Simulation summary

With HSE06, we obtain for V_O–V_Si in zircon-type ZrSiO4 (charge -1, spin 1/2, about C1 symmetry, nucleus: Zr with 8 O at 2.00 to 2.40 Å, 2.15 Å from the atom with the most spin) (remark: this charge is never the stable one; the isotropic part is numerically unsure by about 3 MHz; the isotropic part lacks core polarization) an a_iso(⁹¹Zr) of -3.33 MHz.

Calculations on the In_i defect in ZB indium phosphide (net spin 0 μB at charge +3 and 1 μB at charge +2) with HSE06 (remark: such values missed their lab check) yield a luminescence band width at 0 K for capture of an electron by the defect with charge +3 of 0.16 eV and a photoluminescence linewidth at 0 K for recombination of a valence-band hole with the defect in charge state +2 of 0.18 eV.